Computed values

Rb2TaBr6 in Fm-3m by SevenNet-l3i5 (machine-learned potential) → volume 36 Å³/atom
ScLuNa2Te4 in P2/m, #10 by DFT (PBEsol) → volume 29 Å³/atom